Simulation summary

Compound	Space group	Theory	Remark	Result	observed
Ba2SnO4(001) with a BaHfN2(001) overlayer	-	r2SCAN+rVV10 with HSE06 band edges	-	valence offset (film less substrate) 2.25 eV; conduction offset (film less substrate) -0.0278 eV	-
P42/nmc HgI2(001) on P-1 Ca2V2O7(100)	-	r2SCAN+rVV10 with HSE06 band edges	-	valence offset (film less substrate) 1.67 eV; conduction offset (film less substrate) -1.07 eV	-
Mo(110)/Ta-terminated TaN(10−12) (tungsten carbide type) interface	-	r2SCAN+rVV10	-	work of separation 4.57 J/m²; work of adhesion (at most twice the metal's surface energy) 4.57 J/m²; contact angle 69.2 degrees; spacing 2.08 Å	-
I4/mmm In(110) on Pbcm PbO(100), fit 2	-	r2SCAN+rVV10 with HSE06 band edges	this method failed a lab check: a barrier's change between two metals on one substrate	electron barrier 1.24 eV; hole barrier 1.66 eV	In on PbO: Schottky barrier for electrons = 0.93 eV (300 K)
R-3c LaCuO3(11-20) on F-43m ZnS(110)	-	r2SCAN+rVV10	-	shortest distance across 1.94 Å; interface dipole -0.261 eV	-
β-Al0.5Ga1.5O3/β-AlGaO3 on β-AlGaO3(001)	-	a dielectric-dependent hybrid with spin–orbit coupling	-	electron barrier from the first layer into the second 0.532 eV; theoretical first layer's gap 5.66 eV; theoretical second layer's gap 6.35 eV	-
InGaO3(0001) with a SnO2(101) overlayer, fit 2	-	r2SCAN+rVV10 with HSE06 band edges	-	valence offset (film less substrate) -0.149 eV; conduction offset (film less substrate) -0.593 eV	-
WC-type NV	P-6m2, No. 187	r2SCAN meta-GGA	-	density 6.36 g/cm³; energy above competing phases -188 meV/atom; cohesive energy 6.09 eV/atom; states at Fermi level 0.10 per eV per atom	NV (NaCl type, Fm-3m): cohesive energy = 6.395 eV per atom; NV (cubic, Fm-3m): density = 6.04 g/cm³
In(110)/Al2Ge2O7(110) interface	-	r2SCAN+rVV10	-	shortest distance across 2.14 Å; interface dipole -0.580 eV	-
F-43m CuI(110) on Cmcm CaPtO3(110)	-	r2SCAN+rVV10 with HSE06 band edges	-	valence offset (film less substrate) 0.757 eV; conduction offset (film less substrate) 0.204 eV	-
MgBr2(0001)/CdTe(110) interface	-	r2SCAN+rVV10	-	work of separation 0.133 J/m²; shortest distance across 3.70 Å; interface dipole -0.0805 eV	-
(113)-oriented Nb6TaW3 surface	P2_1/m, No. 11	r2SCAN meta-GGA	-	surface energy 2.61 J/m2	-
junction between β-Al0.25In0.5Ga1.25O3 and β-Al1.25Ga0.75O3, pseudomorphic on β-Ga2O3(010)	-	a dielectric-dependent hybrid with spin–orbit coupling	this method failed a lab check: barrier for holes	hole barrier from the first layer into the second 0.212 eV	-
Fm-3m NaCl(100) on Pm-3m LaAlO3(100), fit 2	-	r2SCAN+rVV10	-	work of separation 1.07 J/m²; shortest distance across 2.41 Å; interface dipole 0.100 eV	-
VB(010)/V2B3(010) interface, fit 2	-	r2SCAN+rVV10	-	work of separation 8.45 J/m²; shortest distance across 2.30 Å; contact potential -0.154 eV	-
P63mc ZnO(10-10) on Pcca BiGaO3(010), fit 3	-	r2SCAN+rVV10	-	work of separation 0.658 J/m²; shortest distance across 2.00 Å; interface dipole 1.24 eV	-
Ni(111)/ZrO2-terminated cubic perovskite-structured BaZrO3(001) interface	-	r2SCAN+rVV10 with HSE06 band edges	-	electron barrier 1.75 eV	-
Bi2O2Se(101)/YCuS2(100) interface	-	r2SCAN+rVV10	-	work of separation 0.832 J/m²; shortest distance across 2.17 Å; interface dipole -1.97 eV	-
Mo(110) on LiF(001) (rock salt structure)	-	r2SCAN+rVV10	this method failed a lab check: a work of adhesion's change between two substrates	work of separation 0.360 J/m²; work of adhesion (at most twice the metal's surface energy) 0.361 J/m²; contact angle 153 degrees	-
R-3m CsICl2(01-12) on Amm2 BaTiO3(010)	-	r2SCAN+rVV10	-	work of separation 0.509 J/m²; shortest distance across 2.04 Å; interface dipole 0.110 eV	-
4H-SiC with a Si0.6Al0.4O0.72N0.72 overlayer	-	r2SCAN with hybrid band edges	a learned potential made the glass	hole barrier 0.904 eV	-
cubic HfO2(111)/CsS(011) interface	-	r2SCAN+rVV10	-	work of separation 0.264 J/m²; shortest distance across 3.16 Å; interface dipole 0.656 eV	-
MnPt(101)/MgO(100) interface, fit 2	-	r2SCAN+rVV10	-	shortest distance across 2.12 Å; interface dipole 1.81 eV	-
junction between In0.1875Ga0.8125As and Al0.1875Ga0.8125As, pseudomorphic on GaAs(001)	-	HSE06 with spin–orbit coupling	-	electron barrier from the first layer into the second 0.314 eV; hole barrier from the first layer into the second 0.186 eV; theoretical first layer's gap 1.03 eV; theoretical second layer's gap 1.53 eV	-